| crystal | symmetry | system | theory | solution energy of Ne on the N site [eV] | ΔH_sol(Ne on N site) at saturation [eV] | relaxation volume of Ne on the N site [Å^3] |
|---|---|---|---|---|---|---|
| AlTi3N4 | Pm-3m | dilute Ne solute | r2SCAN | 4.95 | 4.95 | 9.7 |